Calculated properties

According to optB86b-vdW on r2SCAN geometries, a Hf_Ti center in titanium carbide (Fm-3m) (chemical-potential range limited by precipitation of the pure elements or by vacancies forming spontaneously, without other compounds as competing phases) (remark: not checked against measurements) has a defect formation energy of dissolved Hf, Ti-rich chemical potentials, bulk Hf reference of -0.77 eV and a defect formation energy of dissolved Hf, C-rich chemical potentials, bulk Hf reference of -1.63 eV.
According to HSE06, the (F_O + Ti_Hf) complex in zircon-type hafnium silicate (charge -1, spin 1, about Cs symmetry, nucleus: Ti with 7 O at 2.11 to 2.36 Å, part of the defect and with the most spin) (remark: transition-metal guests' couplings missed their lab check; much of the isotropic part may be the PAW potential's error; the orbital term is left out, and may be large) has a smallest-magnitude principal value of the ⁴⁷Ti hyperfine tensor of 33.2 MHz, a principal titanium-47 hyperfine parameter of intermediate magnitude of 47.0 MHz, a ⁴⁷Ti principal hyperfine coupling constant (largest in magnitude) of 49.3 MHz and an a_iso^core(⁴⁷Ti) of 54.6 MHz.
At the LAK on r2SCAN geometries level, an O atom (bonded to 1 Ga and 3 Zn; 3.14 Å from the defect) at an O vacancy (charge 0; the missing O was bonded to 1 Ga and 3 Zn; nearest metals Zn at 1.6 Å, Ga at 1.6 Å, Zn at 2.4 Å, Zn at 2.4 Å and Ga at 3.2 Å) in non-crystalline Ga-Zn oxide of metal composition Ga:Zn = 1:5 (remark: such values missed their lab check; a learned potential made the glass) shows a ¹⁷O quadrupole coupling C_Q (eQV_zz/h) of 3.69 MHz.
At the PBEsol on r2SCAN geometries level, palladium diffusing by the vacancy mechanism in niobium trialuminide (I4/mmm) (Al sublattice, paired with V_Al, rich limits at the elemental references or the onset of spontaneous vacancy formation, other compounds not considered) (remark: the same calculation in r2SCAN missed its lab check; diffusion in real samples may be far faster) shows an activation energy for diffusion including vacancy formation in the niobium-rich limit of 3.92 eV and an activation energy for diffusion including vacancy formation in the aluminum-rich limit of 4.49 eV.
At the r2SCAN+rVV10 level, a free-standing α-PbO2-type (Pbcn) GeO2(110) slab with 4 cation layers (orientation given for a 4.3 × 5.3 × 4.8 Å bulk cell, each surface carrying 3 adsorbed H2O per 33 Å²) (remark: not checked against measurements) shows a cation interlayer distance d_1,2, counted from the surface and averaged over the two sides of the slab of 3.350 Å and a cation interlayer distance d_2,3, counted from the surface and averaged over the two sides of the slab of 3.345 Å.
At the TASK level, a missing As atom near the Al2O3/GaAs(001) interface, As-terminated on the GaAs side (6.5 Å into the GaAs from interface 1, the upper As-terminated (001) face of GaAs against Al2O3, at a site bonded to 4 Ga) (remark: one site in one model; not converged with the cell's size; the same calculation in HSE06 missed its lab check) shows an energy of the +1/-1 transition level relative to the valence-band edge of GaAs of 0.63 eV.
According to HSE06-D3(BJ)//r2SCAN+rVV10 with a CCSD(T) cluster correction, the etch step (*O)2SiF2 + HF(g) → (*O)SiF3 + *OH (HF breaking the Si-O back bond; once the site has reacted with 1 HF) on (101) α-cristobalite SiO2 bearing 4.9 NH2 groups per nm² (supercell cross-section 1.63 nm²) (remark: r2SCAN+rVV10 missed its lab check on barriers; the surface is metastable, as it has a lower form) has an energy barrier from the adsorbed reactants to the transition state of 1.54 eV, a barrier height relative to the separated reactants of 0.98 eV and a back-reaction barrier of 1.01 eV.
According to rev-vdW-DF2//r2SCAN+rVV10, the etch reaction AlF3(s) + 3 Hacnac(g) → Al(acnac)3(g) + 3 HF(g) (acnac = 4-iminopent-2-en-2-olate) of bulk crystalline AlF3 (R-3c) (remark: only r2SCAN+rVV10 has a lab check's verdict) has an overall reaction energy, normalised to the number of atoms removed of 2.64 eV.
At the r2SCAN-D4//ωB97X-D3(BJ) level, the gas-phase ion-pair formation e⁻ + MgH(NMe2) → MgH⁻ + NMe2⁺ (rearranged) + e⁻ (remark: not checked against measurements) shows a 0 K thermochemical limit for the reaction of 7.90 eV.
According to r2SCAN, an O atom (bonded to 2 In and 2 Ga; 2.80 Å from the defect) at an O vacancy holding one H (charge +1; as H on metal; the missing O was bonded to 2 In and 1 Ga; nearest metals Ga at 1.9 Å, In at 2.3 Å, In at 2.6 Å, In at 3.2 Å and In at 3.4 Å) in non-crystalline In-Ga oxide of metal composition In:Ga = 2:1 (remark: such values missed their lab check; a learned potential made the glass) has a ¹⁷O quadrupole coupling C_Q (eQV_zz/h) of -3.96 MHz and an electric field gradient asymmetry parameter of 0.67.
According to r2SCAN, a Cr_i center in niobium disilicide (P6222) (remark: not checked against measurements) has a solution energy of Cr relative to bulk Cr of 2.96 eV.
According to RPBE at r2SCAN's lattice, the (H_i + H_i) complex in rhombohedral perovskite lanthanum aluminate (charge 0, Ci symmetry, local vibrational mode: the 3rd highest of 5, mainly a rattling of the whole H2 molecule) has a harmonic frequency of 1385 cm-1.
At the rev-vdW-DF2 level, the band of the symmetric Hf-N stretch of N bonded to two C and Hf (mixed with the rock of CH3 bonded to N; symmetric N-C stretch of CH3 bonded to N; one mode per cell) at the reacting site after the step O-H* + Hf(NMe2)4 → O-Hf(NMe2)3* + HNMe2 on β-Si3N4(0001) with surface densities of 6.0 nm⁻² for OH and 6.0 nm⁻² for NH (supercell cross-section 1.5 nm²) (remark: not checked against measurements; the product may have lower forms; less sure, as it couples to atoms that were held) shows a surface-normal component of the infrared intensity per cell of 2.1 km/mol.
At the detailed balance with unit sticking on rev-vdW-DF2 level, AlH(CH3)Cl adsorbed on Al/Cu-terminated η2-CuAl(001) (axes b < c < a) (remark: this method missed its lab check on binding energies) shows a base-10 logarithm of the desorption rate constant in s⁻¹ at 200 °C of -3.4, a base-10 logarithm of the desorption rate constant in s⁻¹ at 300 °C of 0.2 and a base-10 logarithm of the desorption rate constant in s⁻¹ at 400 °C of 2.7.
At the HSE06 ΔSCF on r2SCAN geometries level, the (Nb_Hf + O_i) complex in monoclinic hafnium oxide (P21/c) (charge -1, atom: Nb with 8 O at 1.94 to 2.44 Å, part of the defect) (remark: such values missed their lab check, which had only other elements) shows a Nb 3d XPS chemical shift vs. Nb on the Hf site (q = +1) of -0.87 eV.
At the optB88-vdW//rev-vdW-DF2 level, the reaction SiH3Cl* → SiH3* + Cl* on Si-terminated PtSi(011) (axes b < a < c) precovered with 6.3 Cl per nm² (cell cross-section 1.58 nm^2) (remark: the same calculation in rev-vdW-DF2 missed its lab check on clean surfaces' barriers; the layer rearranges into a higher form than its reference, and a lower one may exist; the surface itself rearranges) shows a reverse activation energy relative to the separately adsorbed products of 1.41 eV.
According to rev-vdW-DF2, a bilayer of GaSe-type Ga2SeTe (Se-Ga-Ga-Te from the bottom) on GaSe-type Ga2SeTe (Te-Ga-Ga-Se from the bottom) midway between AbbA BaaB and AbbA CbbC stacking (bottom-up stacking notation, uppercase anions) (remark: not checked against measurements; sensitive to the choice of valence shells) has a stacking energy relative to AbbA BaaB of 11.92 meV per unit cell and a spacing of the atomic planes bounding the van der Waals gap of 3.275 Å.
According to ωB97M-V//ωB97X-D3(BJ), the gas-phase dissociation NbCl4(OtBu)⁻ → NbCl3(OtBu) + Cl⁻ (remark: not checked against measurements) has an energy of dissociation at 0 K of 2.40 eV.
According to r2SCAN ΔSCF, an O atom (neighbours Zn at 1.92 Å (which has 4 O), Zn at 1.93 Å (4 O), In at 2.08 Å (5 O); 2.77 Å from the defect) at an O vacancy holding one H (charge -1; as H on metal; the missing O was bonded to 3 In and 1 Zn; nearest metals In at 2.0 Å, In at 2.1 Å, Zn at 2.4 Å, Zn at 3.2 Å and Zn at 3.2 Å) in In-Ga-Zn oxide (amorphous, 2:1:3 metal atomic ratio) (remark: not checked against measurements; a learned potential made the glass; it may ionize in a larger cell; metals trap two of the electrons, and in HSE06 such forms are almost never as stable as charge +1; includes a lasting rearrangement of the glass; without the cell's charged background, about 0.2 eV higher per unit of positive charge) has an O 1s core-level binding energy shift relative to the O average in the defect-free film of -1.12 eV.
According to HSE06-D3(BJ)//r2SCAN+rVV10, the etch step (*Ge)(*GeH)2Ge(CH3) + HCl(g) → (*Ge)(*GeH)GeCl(CH3) + *GeH2 (HCl breaking the Ge-Ge chain bond) on Ge(110) surface with each topmost Ge atom bonded to one H atom (supercell cross-section 1.36 nm²) (remark: its k-points omit Γ, so the gap may be too wide) has a computed band gap of the thin slab before the reaction step, including surface states of 2.47 eV, a highest occupied level of the slab relative to the vacuum level before reaction of -5.03 eV, a vacuum-aligned LUMO level of the starting slab of -2.56 eV, a computed band gap of the thin slab at the transition state, including surface states of 2.12 eV and a computed electronic gap of the thin slab model with surface-bound products, counting surface states of 1.84 eV.
At the r2SCAN+rVV10//rev-vdW-DF2 level, the reaction CH3CH2OH* → CH2CH2OH* + H* on Rh(111) precovered with 3.0 CH2CHCH2 per nm² (1.01 nm² cell) (remark: the same calculation in rev-vdW-DF2 missed its lab check on clean surfaces' barriers; the slab's lower magnetic state isn't used; it binds differently on the clean surface) shows a ΔΔE_TS (covered − clean, each vs. gas phase) of 0.40 eV.
According to transition-state theory on HSE06-D3(BJ)//r2SCAN+rVV10 with a ωB97M-V cluster correction, the reaction Ge2H6(g) → Ge2H5* + H* (dissociative adsorption; Ge2H5 goes to the Ge atom and H to the Sn atom) at the two atoms of one dimer (bare Ge and bare Sn) on otherwise H-covered Ge(001)-2×1 (2.56 nm² cell) (remark: r2SCAN+rVV10 missed its lab check on barriers) has a lg(r/s⁻¹) per free surface site, gas → TS, 1 Torr, 300 °C of -3.7, a lg(r/s⁻¹) per free surface site, gas → TS, 1 Torr, 400 °C of -2.8, a lg(r/s⁻¹) per free surface site, gas → TS, 1 Torr, 500 °C of -2.2, a log10 of the rate coefficient in s⁻¹ for crossing the barrier out of the adsorbed state at 300 °C of 2.0, a log10 of the rate coefficient in s⁻¹ for crossing the barrier out of the adsorbed state at 400 °C of 3.6 and a log10 of the rate coefficient in s⁻¹ for crossing the barrier out of the adsorbed state at 500 °C of 4.8.
At the B3LYP-D4/C-PCM with no outer waters level, aqueous [Ge(HPO4)(H2PO4)(OH)3(H2O)]²⁻ (octahedral, singlet, ligand bound by 2 phosphoryl O, protonated at phosphoryl O ×3; ligand, in any protonation state: phosphate) shows a r_min(Ge–O_phosphoryl) of 1.918 Å, a longest Ge–O bond to the ligand's phosphoryl groups of 1.937 Å, a min. bond length (Ge-OH) of 1.847 Å, a greatest germanium–oxygen distance to coordinated OH⁻ of 1.882 Å and a bond length R(Ge–OH₂) of 2.090 Å.
According to LDA, wurtzite AlN with B on 4.17% of the cation sites and Lu on 4.17% of the cation sites (stress-free, one quasi-random Al44B2Lu2N48 cell, lowest unconstrained path found for polarization reversal in 48 formula units) (remark: not checked against measurements) has a ΔEsw (switching barrier) of 84.6 meV per formula unit.
At the HISS level, Hf-site Zn near the a-HfO2/a-InGa3Zn2O8 interface (0.9 Å from interface 2 in a-HfO2, coordinated by 6 O) (remark: one site in one model; involves a charge at which the stack's own anions bond to each other; the same calculation in HSE06 missed its lab check) shows a trap energy ET − EV for the 0/-2 transition, with respect to the a-InGa3Zn2O8 valence band of 2.25 eV.
According to r2SCAN+rVV10, Zn5 cluster on Cu(100) (most stable of the structures adsorbed flat) has a minimum Zn–Zn distance within the cluster of 2.54 Å, a min. distance to a surface copper atom of 2.43 Å, a net Bader charge of the cluster of 0.57 e, a total Hirshfeld spin moment of the cluster of 0.0 Bohr magnetons and a cluster–substrate binding energy excluding the relaxation of the detached cluster (positive = bound) of 8.77 eV.
At the r2SCAN+rVV10 level, an O vacancy near the interface of Al2SiO5 on GaN(0001) (3.0 Å into the amorphous Al2SiO5 from interface 1, the Ga face, (0001), of GaN against Al2SiO5, total charge 0, reaction: the O vacancy + H2 → 2 H on its cations) (remark: one path at one site in one model; may include a change elsewhere in the stack; not checked against measurements) shows an initial-state energy relative to the isolated neutral site and gas-phase H2 of 0.30 eV, an ETS − E(site⁰) − E(H2, gas) of 1.14 eV and a final-state energy relative to the isolated neutral site and gas-phase H2 of -0.20 eV.
According to HSE06+rVV10 on r2SCAN+rVV10 geometries, one Sr atom on a free-standing 1H-MoS2 monolayer with an S tetravacancy, two adjacent sites vacant in both the top and bottom faces (remark: the same calculation in r2SCAN+rVV10 missed its lab check; a lower state that displaces an atom of the sheet isn't counted) has an E_ads at the most favorable site, referenced to the isolated atom, positive for binding of 4.60 eV and a ΔE_min (ref. adatom on pristine sheet) of -3.02 eV.
According to r2SCAN, an O atom (bonded to 3 Ga; 2.82 Å from the defect) at an O vacancy with one H 3.0 Å away (charge -1; as H on metal; the missing O was bonded to 3 Ga; the metals nearest to the vacant site are Ga at 1.5 Å, Ga at 1.8 Å, Ga at 2.3 Å, Ga at 3.2 Å and Ga at 3.5 Å) in Ga2O3 (amorphous) (remark: not checked against measurements; a learned potential made the glass; metals trap two of the electrons; without the cell's charged background, about 0.2 eV higher per unit of positive charge; with the core hole its sign may differ) has an O 1s binding energy shift in the initial-state approximation, relative to the O mean in the pristine film of 0.41 eV and an O 1s binding energy shift in the initial-state approximation, relative to the same atom without the defect of -0.07 eV.
At the HSE06 level, an O vacancy in amorphous In-Zn oxide (In:Zn = 2:1) (mean over 3 sites with 4 In around the O site) (remark: a learned potential made the glass; not checked against measurements; the RPA puts such levels lower in energy; some of its traps are shallow in r2SCAN, and may ionise in a larger cell; leaves out sites that trap nothing; at some sites another trap is over 1 eV lower) shows a charge-state transition level (0/+2) under the CBM of -0.66 eV.
At the r2SCAN level, zinc blende Al0.75Sc0.25N with C on 4.17% of the anion sites and O on 4.17% of the anion sites (fully relaxed, single Al36Sc12C2N44O2 SQS) (remark: not checked against measurements) shows a unit-cell dimension a of 4.503 Å.
At the PBEsol level, Ru in place of Si at the MoSi2(110) (tetragonal) / TiN(111) (Ti-terminated) coincidence interface (Γ = 1/0.71 atoms/nm², 4:9 interface supercell, twisted by 0.1°, TiN lattice strained 0.9% and 0.6%) (remark: the same calculation in r2SCAN missed its lab check; an idealized interface, with no sites tried inside the TiN; the conductor would break within itself first) shows a Rice-Wang ΔW_sep per solute, solute retained on the cleaved MoSi2 surface (< 0 embrittling) of -0.63 eV.